Compound & System & Functional & Result \\
\hline
the first transition state in the aqueous cleavage of the Si-O bond of Si(C2H5)(CH3)2-OSiH3 (a cluster model of a silylated oxide or low-k film) by F⁻ & 3 further explicit waters, etchant at 1 mol/L, associative path; at this point: Si-F forms & B3LYP-D4/C-PCM & Si-O distance (bond to the leaving group) 1.771 Å; magnitude of the imaginary frequency 114 cm-1; Si-F distance (forming bond) 2.324 Å; angle between the forming bond and the bond to the leaving group 173 degrees \\
first transition state in the aqueous cleavage of the Si-O bond of Si(CH3)2(OH)-OH (a cluster model of a low-k organosilicate) by OH⁻ & 3 further explicit waters, etchant at 1 mol/L, associative path; at this point: Si-O forms & B3LYP-D4/C-PCM & Si-O distance (bond to the leaving group) 1.683 Å; magnitude of the imaginary frequency 141 cm-1; Si-O distance (forming bond) 2.402 Å; angle between the forming bond and the bond to the leaving group 79 degrees \\
the second intermediate in the aqueous cleavage of the Si-O bond of SiF3-OSi(OSiH3)3 (a cluster model of SiO2) by water (helped by H3PO4) & 3 further explicit waters, etchant at 1 mol/L, associative path; at this point: adduct & B3LYP-D4/C-PCM & Si-O distance (bond to the leaving group) 1.655 Å \\
second transition state in the aqueous cleavage of the Si-O bond of Si(OH)-O at a corner of the cube Si8O12, whose other corners bear H (a cluster model of SiO2) by HF with H3O⁺ & 3 further explicit waters, etchant at 1 mol/L, its parts already together, associative path; at this point: Si-O breaks and H transfer & B3LYP-D4/C-PCM & Si-O distance (bond to the leaving group) 1.889 Å; magnitude of the imaginary frequency 596 cm-1 \\
first TS for cleaving the Si-O bond of an organosilicate low-k cluster, Si(CH3)F2-OSiH3, by aqueous H3PO4 & 3 further explicit waters, etchant at 1 mol/L, associative path; at this point: Si-O forms & B3LYP-D4/C-PCM & Si-O distance (bond to the leaving group) 1.643 Å; magnitude of the imaginary frequency 111 cm-1; Si-O distance (forming bond) 2.233 Å; angle between the forming bond and the bond to the leaving group 85 degrees \\
first transition state in the aqueous cleavage of the Si-O bond of Si(OH)3-OB(OH)3⁻ (a cluster model of borosilicate glass) by F⁻ with NH4⁺ & 3 further explicit waters, etchant at 1 mol/L, its parts already together, associative path; at this point: Si-F forms & B3LYP-D4/C-PCM & Si-O distance (bond to the leaving group) 1.622 Å; magnitude of the imaginary frequency 152 cm-1; Si-F distance (forming bond) 2.085 Å; angle between the forming bond and the bond to the leaving group 87 degrees \\
first intermediate in the aqueous cleavage of the Si-O bond of SiF3-OHf(OH)3 (a cluster model of a silicate of Hf) by HF2⁻ & 3 further explicit waters, etchant at 1 mol/L, associative path; at this point: adduct & B3LYP-D4/C-PCM & Si-O distance (bond to the leaving group) 1.623 Å \\
Si(OH)3-OSi(OSiH3)3 cluster model of SiO2 at the second transition state of silicon–oxygen bond scission by HF2⁻ in aqueous medium & 3 further explicit waters, etchant at 1 mol/L, associative path; at this point: H transfer & B3LYP-D4/C-PCM & Si-O distance (bond to the leaving group) 1.913 Å; magnitude of the imaginary frequency 120 cm-1 \\